Computed values

* Sr2CaTi3O9 in P4/mmm, no. 123: PBEsol a 3.879 angstrom, lattice parameter c 11.63 angstrom, mass per unit volume 4.770 g/cm³, mean nearest-neighbour distance 2.093 angstrom, shortest center-to-vertex distance in the Sr coordination polyhedron 2.743 angstrom, maximum first-shell bond length around strontium 2.765 angstrom
* ZrSi3C2Ge2 in Amm2, at 10 GPa: PBEsol calculated band gap E_g 0.00 eV